Calculated properties

Task: estimate the r2SCAN+rVV10 result for non-crystalline (Ta$_2$O$_5$)$_{0.69}$(Al$_2$O$_3$)$_{0.26}$(Ga$_2$O$_3$)$_{0.05}$ (remark: a learned potential made the glass).
Answer: harmonic specific heat at 500 K 0.405 kJ/(kg K) and harmonic specific heat at 600 K 0.422 kJ/(kg K)

Q: What does r2SCAN+rVV10 give for amorphous Si68Ca32 oxynitride with 60% N (remark: a learned potential made the glass)?
A: The harmonic specific heat at 100 K is 0.235 kJ/(kg K), the harmonic specific heat at 150 K is 0.384 kJ/(kg K), the harmonic specific heat at 200 K is 0.511 kJ/(kg K), the harmonic specific heat at 250 K is 0.616 kJ/(kg K), the harmonic specific heat at 300 K is 0.702 kJ/(kg K) and the harmonic specific heat at 400 K is 0.828 kJ/(kg K).

Task: estimate the r2SCAN+rVV10 result for amorphous Al59Si33Sr8 oxide (remark: a learned potential made the glass).
Answer: harmonic specific heat at 100 K 0.242 kJ/(kg K), harmonic specific heat at 150 K 0.393 kJ/(kg K), harmonic specific heat at 200 K 0.521 kJ/(kg K), harmonic specific heat at 250 K 0.628 kJ/(kg K), harmonic specific heat at 300 K 0.715 kJ/(kg K) and harmonic specific heat at 400 K 0.839 kJ/(kg K)

Task: estimate the DFT (r2SCAN) result for a-Ni$_{66}$Si$_{27}$P$_7$ (remark: a learned potential made the glass; some cells are partly ordered).
Answer: harmonic specific heat at 100 K 0.243 kJ/(kg K), harmonic specific heat at 150 K 0.343 kJ/(kg K), harmonic specific heat at 200 K 0.401 kJ/(kg K), harmonic specific heat at 250 K 0.435 kJ/(kg K), harmonic specific heat at 300 K 0.456 kJ/(kg K) and harmonic specific heat at 400 K 0.480 kJ/(kg K)

Task: estimate the r2SCAN+rVV10 result for non-crystalline Ga$_{20}$Ge$_{18}$Se$_{12}$S$_{50}$ (remark: a learned potential made the glass).
Answer: harmonic specific heat at 500 K 0.456 kJ/(kg K) and harmonic specific heat at 600 K 0.462 kJ/(kg K)

Task: estimate the r2SCAN+rVV10 result for amorphous Hf51Ta49 oxide (remark: a learned potential made the glass).
Answer: harmonic specific heat at 100 K 0.119 kJ/(kg K), harmonic specific heat at 150 K 0.176 kJ/(kg K), harmonic specific heat at 200 K 0.220 kJ/(kg K), harmonic specific heat at 250 K 0.254 kJ/(kg K), harmonic specific heat at 300 K 0.279 kJ/(kg K) and harmonic specific heat at 400 K 0.312 kJ/(kg K)

Task: estimate the r2SCAN+rVV10 result for non-crystalline (HfO$_2$)$_{0.779}$(MgO)$_{0.195}$(La$_2$O$_3$)$_{0.026}$ (remark: a learned potential made the glass).
Answer: harmonic specific heat at 100 K 0.125 kJ/(kg K), harmonic specific heat at 150 K 0.187 kJ/(kg K), harmonic specific heat at 200 K 0.237 kJ/(kg K), harmonic specific heat at 250 K 0.274 kJ/(kg K), harmonic specific heat at 300 K 0.301 kJ/(kg K) and harmonic specific heat at 400 K 0.335 kJ/(kg K)

Q: What does r2SCAN+rVV10 give for non-crystalline (Ta$_2$O$_5$)$_{0.55}$(Nb$_2$O$_5$)$_{0.45}$ (remark: a learned potential made the glass; the cells have voids)?
A: The harmonic specific heat at 500 K is 0.423 kJ/(kg K) and the harmonic specific heat at 600 K is 0.439 kJ/(kg K).

Task: estimate the DFT (r2SCAN) result for amorphous Fe73Hf15Si12 (remark: a learned potential made the glass; some cells are partly ordered).
Answer: harmonic specific heat at 500 K 0.341 kJ/(kg K) and harmonic specific heat at 600 K 0.344 kJ/(kg K)

Task: estimate the r2SCAN+rVV10 result for non-crystalline (Y$_2$O$_3$)$_{0.471}$(HfO$_2$)$_{0.529}$ (remark: a learned potential made the glass).
Answer: harmonic specific heat at 100 K 0.154 kJ/(kg K), harmonic specific heat at 150 K 0.231 kJ/(kg K), harmonic specific heat at 200 K 0.288 kJ/(kg K), harmonic specific heat at 250 K 0.328 kJ/(kg K), harmonic specific heat at 300 K 0.357 kJ/(kg K) and harmonic specific heat at 400 K 0.392 kJ/(kg K)

Q: What does r2SCAN+rVV10 give for non-crystalline Si$_{0.94}$Al$_{0.06}$O$_{1.609}$N$_{0.24}$ (remark: a learned potential made the glass)?
A: The harmonic specific heat at 100 K is 0.242 kJ/(kg K), the harmonic specific heat at 150 K is 0.395 kJ/(kg K), the harmonic specific heat at 200 K is 0.525 kJ/(kg K), the harmonic specific heat at 250 K is 0.635 kJ/(kg K), the harmonic specific heat at 300 K is 0.729 kJ/(kg K) and the harmonic specific heat at 400 K is 0.872 kJ/(kg K).

Q: What does r2SCAN+rVV10 give for non-crystalline (ZnO)$_{0.837}$(Al$_2$O$_3$)$_{0.163}$ (remark: a learned potential made the glass)?
A: The harmonic specific heat at 500 K is 0.651 kJ/(kg K) and the harmonic specific heat at 600 K is 0.673 kJ/(kg K).

Q: What does r2SCAN+rVV10 give for non-crystalline C$_{52}$H$_{48}$ (at.%, 1.716 g/cm3) (remark: a learned potential made the glass)?
A: The harmonic specific heat at 500 K is 1.81 kJ/(kg K) and the harmonic specific heat at 600 K is 2.09 kJ/(kg K).

Q: What does r2SCAN+rVV10 give for amorphous Si56Al44 oxide (remark: a learned potential made the glass)?
A: The harmonic specific heat at 100 K is 0.257 kJ/(kg K), the harmonic specific heat at 150 K is 0.415 kJ/(kg K), the harmonic specific heat at 200 K is 0.551 kJ/(kg K), the harmonic specific heat at 250 K is 0.664 kJ/(kg K), the harmonic specific heat at 300 K is 0.758 kJ/(kg K) and the harmonic specific heat at 400 K is 0.897 kJ/(kg K).

Q: What does DFT (r2SCAN) give for amorphous Fe81B11Co8 (remark: a learned potential made the glass)?
A: The harmonic specific heat at 100 K is 0.236 kJ/(kg K), the harmonic specific heat at 150 K is 0.330 kJ/(kg K), the harmonic specific heat at 200 K is 0.383 kJ/(kg K), the harmonic specific heat at 250 K is 0.415 kJ/(kg K), the harmonic specific heat at 300 K is 0.435 kJ/(kg K) and the harmonic specific heat at 400 K is 0.457 kJ/(kg K).

Task: estimate the r2SCAN+rVV10 result for amorphous Al45Si25Ge19La11 oxide (remark: a learned potential made the glass).
Answer: harmonic specific heat at 100 K 0.215 kJ/(kg K), harmonic specific heat at 150 K 0.337 kJ/(kg K), harmonic specific heat at 200 K 0.439 kJ/(kg K), harmonic specific heat at 250 K 0.522 kJ/(kg K), harmonic specific heat at 300 K 0.589 kJ/(kg K) and harmonic specific heat at 400 K 0.684 kJ/(kg K)

Q: What does r2SCAN+rVV10 give for non-crystalline (Ta$_2$O$_5$)$_{0.418}$(HfO$_2$)$_{0.255}$(ZrO$_2$)$_{0.255}$(SiO$_2$)$_{0.071}$ (remark: a learned potential made the glass)?
A: The harmonic specific heat at 500 K is 0.373 kJ/(kg K) and the harmonic specific heat at 600 K is 0.387 kJ/(kg K).

Task: estimate the r2SCAN+rVV10 result for non-crystalline Hf$_{0.5}$Mg$_{0.26}$Al$_{0.24}$O$_{0.648}$N$_{0.648}$ (remark: a learned potential made the glass).
Answer: harmonic specific heat at 500 K 0.413 kJ/(kg K) and harmonic specific heat at 600 K 0.429 kJ/(kg K)

Task: estimate the r2SCAN+rVV10 result for non-crystalline Ge$_7$As$_7$Sb$_{23}$Te$_{63}$ (remark: a learned potential made the glass).
Answer: harmonic specific heat at 100 K 0.174 kJ/(kg K), harmonic specific heat at 150 K 0.192 kJ/(kg K), harmonic specific heat at 200 K 0.199 kJ/(kg K), harmonic specific heat at 250 K 0.203 kJ/(kg K), harmonic specific heat at 300 K 0.205 kJ/(kg K) and harmonic specific heat at 400 K 0.207 kJ/(kg K)

Task: estimate the r2SCAN+rVV10 result for non-crystalline (In$_2$O$_3$)$_{0.786}$(WO$_3$)$_{0.214}$ (remark: a learned potential made the glass).
Answer: harmonic specific heat at 500 K 0.403 kJ/(kg K) and harmonic specific heat at 600 K 0.415 kJ/(kg K)

Task: estimate the r2SCAN+rVV10 result for non-crystalline (HfO$_2$)$_{0.578}$(SiO$_2$)$_{0.353}$(Al$_2$O$_3$)$_{0.07}$ (remark: a learned potential made the glass).
Answer: harmonic specific heat at 100 K 0.144 kJ/(kg K), harmonic specific heat at 150 K 0.217 kJ/(kg K), harmonic specific heat at 200 K 0.276 kJ/(kg K), harmonic specific heat at 250 K 0.323 kJ/(kg K), harmonic specific heat at 300 K 0.359 kJ/(kg K) and harmonic specific heat at 400 K 0.411 kJ/(kg K)

Task: estimate the r2SCAN+rVV10 result for non-crystalline B$_{18}$C$_{60}$N$_{17}$H$_5$ (at.%, 2.467 g/cm3) (remark: a learned potential made the glass).
Answer: harmonic specific heat at 100 K 0.132 kJ/(kg K), harmonic specific heat at 150 K 0.285 kJ/(kg K), harmonic specific heat at 200 K 0.459 kJ/(kg K), harmonic specific heat at 250 K 0.636 kJ/(kg K), harmonic specific heat at 300 K 0.804 kJ/(kg K) and harmonic specific heat at 400 K 1.10 kJ/(kg K)

Q: What does DFT (r2SCAN) give for a-Fe$_{66}$Si$_{20}$B$_{14}$ (remark: a learned potential made the glass)?
A: The harmonic specific heat at 500 K is 0.534 kJ/(kg K) and the harmonic specific heat at 600 K is 0.543 kJ/(kg K).

Task: estimate the r2SCAN+rVV10 result for non-crystalline (HfO$_2$)$_{0.57}$(SiO$_2$)$_{0.35}$(SrO)$_{0.08}$ (remark: a learned potential made the glass).
Answer: harmonic specific heat at 100 K 0.142 kJ/(kg K), harmonic specific heat at 150 K 0.211 kJ/(kg K), harmonic specific heat at 200 K 0.266 kJ/(kg K), harmonic specific heat at 250 K 0.309 kJ/(kg K), harmonic specific heat at 300 K 0.343 kJ/(kg K) and harmonic specific heat at 400 K 0.389 kJ/(kg K)